First-principles data

Formula; Symmetry; Functional; Result
W2RhIr9; #123; r²SCAN; "R(450 nm) 66 %; R(550 nm) 67 %; R(633 nm) 69 %; R(650 nm) 69 %"
Gd4Al4O11; Pm; r2SCAN shifted to the HSE06 gap; "index of refraction along b at a wavelength of 589 nm 2.17; refractive index at 589 nm in a direction 37° from the a axis 2.29; refractive index (589 nm, 38° from c) 2.35"
MoMnAlC; P-3m1; r²SCAN; "plasma energy 3.72 eV; vF,rms 4.45 ×10⁵ m/s; ρλ 18.1 ×10⁻¹⁶ Ω m²; minimum unscreened plasma frequency 0.75 eV; ωp,max 4.53 eV; product of bulk resistivity and mean free path (ρ0λ) along the optimal axis 12.3 ×10⁻¹⁶ Ω m²"
Ca3Mg5; Cmmm; r²SCAN; "color coordinate L* 87; CIELAB a* (+ red, − green) -1; CIELAB yellow-blue coordinate b* 3; colour coordinate C* (CIELAB) 3"
Zr2Ta3Fe; #194; r²SCAN; "plasma energy 3.16 eV; vF,rms 3.09 ×10⁵ m/s; ρλ 16.9 ×10⁻¹⁶ Ω m²; minimum unscreened plasma frequency 3.08 eV; ωp,max 3.19 eV; product of bulk resistivity and mean free path (ρ0λ) along the optimal axis 16.3 ×10⁻¹⁶ Ω m²"
Rb5Te2Cl2; #64; r2SCAN+rVV10; "main component Vzz of the EFG tensor at Te 39.9 ×10²¹ V/m²; tellurium electric field gradient (EFG) asymmetry parameter 0.17; main component Vzz of the EFG tensor at Cl -0.95 ×10²¹ V/m²; chlorine electric field gradient (EFG) asymmetry parameter 0.45; absolute value of eQV_zz/h at the chlorine nucleus 1.87 MHz; highest Cl NQR frequency 0.965 MHz"
Ba2Cu4GaGe3; #115; r²SCAN; worst-axis resistivity scaling figure of merit ρ0 × λ 23.7 ×10⁻¹⁶ Ω m²
ThNiIn; #189; r²SCAN; "mean Th Bader volume 23.8 Å³; mean Ni Bader volume 18.4 Å³; mean In Bader volume 22.1 Å³"
CaC18; #189; r2SCAN+rVV10; volume 9 Å^3/atom
YRhGa4Al; P4/mmm; r²SCAN; worst-axis resistivity scaling figure of merit ρ0 × λ 23.1 ×10⁻¹⁶ Ω m²
C2H4O; #14; r2SCAN+rVV10; "electron effective mass mn* (density of states) 0.85 m₀; CB effective density of states at room temperature 2e+19 per cm³; energy difference between the first and second conduction bands 0.88 eV; valence-band hole effective mass 4.9 m₀; hole DOS effective mass 7.7 m₀; Nv at room temperature 5.3e+20 per cm³"
RbFeInF6; #5; r2SCAN+U; net spin moment 0.4 Bohr magnetons per atom